First-principles data

Crystal & Space group & Case & Method & Remark & Result \\
\hline
Mg2Hg3Zn3S8 & P3m1 & +2% equibiaxial strain in (0001) & MACE-MPA-0 (machine-learned potential) & - & strain energy 5.444 meV/atom; average of the two in-plane principal stresses (tension taken as positive) 1.819 GPa \\
InGa3P3As & Cm & -2% biaxial strain in the (001) plane & PET-OMat-S (machine-learned potential) & - & strain energy 7.235 meV/atom; average of the two in-plane principal stresses (tension taken as positive) -2.610 GPa \\
InGaAl2O6 & R3 & ε_[11-20] = +1.5%, uniaxial & DFT-PBE & - & strain energy 1.897 meV/atom; tension-positive uniaxial stress 4.259 GPa \\
MgCdZnO3 & Cm & +3% shear strain between [010] and [001] & SevenNet-l3i5 (machine-learned potential) & - & strain energy 2.005 meV/atom; shear component of the stress tensor 1.556 GPa \\
ordered In0.5Ga0.5Sb & P3m1 & +2% strain along the [11-20] axis, no transverse cell relaxation & DFT-PBEsol & - & strain energy 2.921 meV/atom; tension-positive uniaxial stress 1.518 GPa \\
Si8Ge7C & F-43m & (001) in-plane biaxial strain of +2%, no out-of-plane cell relaxation & DFT-PBEsol & doubtful & strain energy 9.221 meV/atom \\
TiTaAl6 & Cmmm & -3% equibiaxial strain in (001) & PET-MAD-S 1.6 (machine-learned potential) & - & strain energy 27.40 meV/atom; average of the two in-plane principal stresses (tension taken as positive) -10.20 GPa \\
RuNbO4 & Cmmm & ε_[100] = +2.4%, uniaxial & MACE-MPA-0 (machine-learned potential) & - & strain energy 5.135 meV/atom; tension-positive uniaxial stress 5.795 GPa \\
ferroelectric NaNO2 & - & -1.2% equibiaxial strain in (100) & DFT-PBEsol & - & strain energy 1.068 meV/atom; average of the two in-plane principal stresses (tension taken as positive) -0.804 GPa \\
ordered In0.5Al1.5O3 & Cm & -2.25% equibiaxial strain in (100) & PET-OMat-S (machine-learned potential) & - & strain energy 9.737 meV/atom; average of the two in-plane principal stresses (tension taken as positive) -6.564 GPa \\
La2TaAsO8 & Cm & -3% equibiaxial strain in (001) & CHGNet 0.3.0 (machine-learned potential) & - & strain energy 9.118 meV/atom; average of the two in-plane principal stresses (tension taken as positive) -3.524 GPa \\
AlBN2 & Cm & ε_[010] = +1.5%, uniaxial & CHGNet 0.3.0 (machine-learned potential) & - & strain energy 2.322 meV/atom; tension-positive uniaxial stress 5.724 GPa \\
Ti3VWC5 & R3m & +3% shear strain between [0001] and [1-100] & PET-OMAD-S (machine-learned potential) & - & strain energy 5.156 meV/atom; shear component of the stress tensor 5.821 GPa \\
ordered Mg0.5Zn0.5O & P-4m2 & -1.2% equibiaxial strain in (100) & DFT (LDA) & - & strain energy 2.403 meV/atom; average of the two in-plane principal stresses (tension taken as positive) -2.691 GPa \\
GaAlO3 & Cm & +1% equibiaxial strain in (001) & MACE-MPA-0 (machine-learned potential) & - & strain energy 2.260 meV/atom; average of the two in-plane principal stresses (tension taken as positive) 3.498 GPa \\
InGaN2 & P3m1 & +4.5% shear strain between [11-20] and [1-100] & PET-OMat-S (machine-learned potential) & - & strain energy 6.392 meV/atom; shear component of the stress tensor 3.231 GPa \\
Mg2Mn3AlSe8 & R-3m & -1% equibiaxial strain in (11-20) & MACE-MPA-0 (machine-learned potential) & - & strain energy 1.354 meV/atom; average of the two in-plane principal stresses (tension taken as positive) -0.944 GPa \\
CoNi2Si6 & P-3m1 & -4.5% equibiaxial strain in (0001) & GFN1-xTB (tight binding) & doubtful: it relaxed to a cell whose proportions differ from the given one's by over 8% & strain energy -9.026 meV/atom; average of the two in-plane principal stresses (tension taken as positive) 0.280 GPa \\
PbSnS2 & R-3m & +1% equibiaxial strain in (11-20) & DFT-PBEsol & - & strain energy 1.611 meV/atom; average of the two in-plane principal stresses (tension taken as positive) 1.080 GPa \\
ordered Ga0.5Al0.5As & P-4m2 & -3% equibiaxial strain in (001) & PET-OMAD-S (machine-learned potential) & - & strain energy 13.28 meV/atom; average of the two in-plane principal stresses (tension taken as positive) -3.221 GPa \\
α-NaCoO2 & - & ε_[0001] = -4.5%, uniaxial & DFT-PBEsol & - & strain energy 12.45 meV/atom; tension-positive uniaxial stress -9.240 GPa \\
antifluorite Li2S & - & (001) in-plane biaxial strain of +2%, no out-of-plane cell relaxation & DFT-PBEsol & - & strain energy 3.860 meV/atom; average of the two in-plane principal stresses (tension taken as positive) 1.970 GPa \\
Al5As2Sb3 & I-4m2 & +1.5% biaxial strain in the (001) plane & PBE+D3(BJ) & - & strain energy 3.337 meV/atom; average of the two in-plane principal stresses (tension taken as positive) 1.318 GPa \\
Bi2Se3 & - & sheet, +3% biaxial strain in its plane & PET-MAD-S 1.6 (machine-learned potential) & - & strain energy 11.75 meV/atom; mean in-plane stress (σ_xx + σ_yy)/2 (negative in compression) 1.962 N/m \\